Simulation summary

Sr2Pd4Sn3Sb in P-4m2 by r2SCAN => dNN(Pd–Sn) 2.67 Å, dNN(Pd–Sb) 2.72 Å, dNN(Sr–Pd) 3.51 Å
AgVO2(SeO3) in Pbcm by r2SCAN => dNN(V–O) 1.60 Å, dNN(Se–O) 1.68 Å, dNN(Ag–O) 2.31 Å
Zr4Cu3Ga in Pmm2 by r2SCAN => shortest Cu–Cu bond length 2.51 Å, dNN(Cu–Ga) 2.53 Å, dNN(Zr–Cu) 2.77 Å, dNN(Zr–Ga) 2.79 Å
La2CoIr4P3 in P-4m2 by r2SCAN => dNN(Ir–P) 2.36 Å, dNN(Co–Ir) 2.42 Å, dNN(La–P) 3.15 Å
C6H8ClNO3 in P21/c by r2SCAN+rVV10 => dNN(H–O) 0.98 Å, dNN(H–N) 1.04 Å, dNN(C–H) 1.08 Å, dNN(C–O) 1.22 Å, dNN(C–N) 1.33 Å, dNN(H–Cl) 2.08 Å
C10H10BrNS in P-1 by r2SCAN+rVV10 => dNN(C–H) 1.08 Å, dNN(C–N) 1.32 Å, shortest C–C bond length 1.33 Å, dNN(C–S) 1.69 Å, dNN(H–Br) 2.60 Å
Fr2KGaCl6 in Fm-3m by r2SCAN+rVV10 => dNN(Ga–Cl) 2.37 Å, dNN(K–Cl) 2.96 Å, dNN(Fr–Cl) 3.78 Å
Cu2O(AsO4) in Pc by r2SCAN => dNN(As–O) 1.65 Å, dNN(Cu–O) 1.83 Å
SrAg in Pnma by r2SCAN => shortest Ag–Ag bond length 2.88 Å, dNN(Sr–Ag) 3.33 Å
ZrGe2 in Fddd by r2SCAN => shortest Ge–Ge bond length 2.72 Å, dNN(Zr–Ge) 2.76 Å
V2S3 in P21/c by r2SCAN => dNN(V–S) 2.35 Å
SrAu5Si2Bi in P4/mmm by r2SCAN => dNN(Au–Si) 2.36 Å, dNN(Au–Bi) 3.00 Å, dNN(Sr–Au) 3.27 Å
NiPdCuZn in F-43m by r2SCAN => dNN(Ni–Cu) 2.53 Å, dNN(Ni–Zn) 2.53 Å, dNN(Pd–Cu) 2.53 Å
BaPd5Ag7 in Imm2 by r2SCAN => shortest Pd–Pd bond length 2.71 Å, dNN(Pd–Ag) 2.72 Å, shortest Ag–Ag bond length 2.76 Å, dNN(Ba–Ag) 3.25 Å
Zr2Rh2Ga3 in C2/m by r2SCAN => dNN(Rh–Ga) 2.54 Å, dNN(Zr–Rh) 2.76 Å
BaAg2In10 in Fmmm by r2SCAN => shortest Ag–Ag bond length 2.92 Å, shortest In–In bond length 2.92 Å, dNN(Ag–In) 2.97 Å, dNN(Ba–In) 3.73 Å
Cs3WBr8 in Cmc21 by r2SCAN+U+rVV10 => dNN(W–Br) 2.54 Å, shortest Br–Br bond length 3.04 Å, dNN(Cs–Br) 3.42 Å
RaF4 in R-3m by r2SCAN => shortest F–F bond length 1.61 Å, dNN(Ra–F) 2.76 Å
C16H14O6 in P-1 by r2SCAN+rVV10 => dNN(H–O) 1.01 Å, dNN(C–H) 1.08 Å, dNN(C–O) 1.23 Å, shortest C–C bond length 1.36 Å
Cm2CF2 in P-3m1 by r2SCAN => dNN(Cm–F) 2.47 Å, dNN(Cm–C) 2.59 Å
C12H16Cl2CuN4O2 in P-1 by r2SCAN+rVV10 => dNN(H–C) 1.08 Å, dNN(N–C) 1.32 Å, dNN(C–O) 1.33 Å, dNN(N–Cu) 2.01 Å, dNN(Cu–Cl) 2.29 Å
Ra2AmS6 in P42/nmc by r2SCAN+rVV10 => shortest S–S bond length 2.06 Å, dNN(Am–S) 2.77 Å, dNN(Ra–S) 3.30 Å
Ni5CuAl6 in Cmmm by r2SCAN => dNN(Ni–Al) 2.47 Å, dNN(Cu–Al) 2.50 Å
C9H12N2O3 in P-1 by r2SCAN+rVV10 => dNN(H–N) 1.01 Å, dNN(H–O) 1.02 Å, dNN(C–H) 1.08 Å, dNN(C–O) 1.22 Å, dNN(C–N) 1.34 Å